ZnO, Zn-site Cu paired with Zn-site Na (Cu(Zn)–Na(Zn)), charge -1, spin 1/2, about Cs symmetry, nucleus: Zn with 4 O at 1.92 to 1.98 Å, 3.2 Å from the atom with the most spin, mean of 2 alike by PBEsol on HSE06 geometries (remark: the isotropic part lacks core polarization) => isotropic part of the zinc-67 hyperfine coupling -4.92 MHz, axial component (A∥ − A_iso)/2 of the ⁶⁷Zn hyperfine tensor -0.74 MHz
AlN, Al-site Zn paired with Al-site Zr (Zn(Al)–Zr(Al)), charge -1, spin 1/2, about Cs symmetry, nucleus: Zn with 4 N at 1.99 to 2.06 Å, part of the defect, 2.87 Å from the atom with the most spin by DD-PBE0 on HSE06 geometries (remark: the isotropic part lacks core polarization) => isotropic part of the zinc-67 hyperfine coupling -1.22 MHz, axial component (A∥ − A_iso)/2 of the ⁶⁷Zn hyperfine tensor -0.82 MHz
c-In2O3, In-site Zn paired with F in an interstitial position (Zn(In)–F(i)), charge -1, spin 1/2, on the In site with 6 O at a mean 2.18 Å, about C1 symmetry, nucleus: Zn with 6 O at 2.01 to 2.28 Å, part of the defect, 2.01 Å from the atom with the most spin by r2SCAN on HSE06 geometries (remark: the isotropic part lacks core polarization) => isotropic part of the zinc-67 hyperfine coupling -19.5 MHz, axial component (A∥ − A_iso)/2 of the ⁶⁷Zn hyperfine tensor 1.59 MHz
beta-Ga2O3, O-site Cl paired with Ga-site Zn (Cl(O)–Zn(Ga)), charge +1, spin 1/2, on the Ga site with 4 O at a mean 1.84 Å and the O site with 3 Ga at a mean 1.91 Å, about C1 symmetry, nucleus: Zn with 3 O at 1.84 to 1.93 Å and 1 Cl at 2.31 Å, part of the defect, 1.93 Å from the atom with the most spin by DD-PBE0 on HSE06 geometries (remark: the isotropic part lacks core polarization) => isotropic part of the zinc-67 hyperfine coupling -12.6 MHz, axial component (A∥ − A_iso)/2 of the ⁶⁷Zn hyperfine tensor -0.76 MHz
α-Al2O3 (R-3c), Al-site Si paired with Al-site Zn (Si(Al)–Zn(Al)), charge +1, spin 1/2, about C1 symmetry, nucleus: Zn with 6 O at 1.92 to 2.24 Å, part of the defect, 2.07 Å from the atom with the most spin by r2SCAN on HSE06 geometries (remark: the isotropic part lacks core polarization) => isotropic part of the zinc-67 hyperfine coupling -52.7 MHz, axial component (A∥ − A_iso)/2 of the ⁶⁷Zn hyperfine tensor -19.0 MHz